Calculated properties

crystal & space group & system & method & remark & WF [eV] \\
\hline
Sc-Ni-Cu compound Sc$_3$NiCu$_2$ & #65 & (010) slab, t$_{film}$ = 13.4 Å & PBEsol & - & 3.5 \\
Hf-Zr-Rh compound HfZr$_2$Rh$_3$ & - & film with its surfaces parallel to the (001) planes, film thickness ~15 Å, plane indexed on the ordered lattice, Ir replacing the outermost Rh atoms & r2SCAN & - & 3.8 \\
Y$_3$GeC & #63 & (100) slab, t$_{film}$ = 5.5 Å & LDA & doubtful: the cells may differ in a second way, such as a distortion that only some of them made, so their differences needn't come from the stated change & 2.0 \\
Ta-Nb-Ga compound Ta$_2$NbGa$_2$ & #127 & (100) slab, t$_{film}$ = 3.4 Å & BEEF-vdW & - & 4.6 \\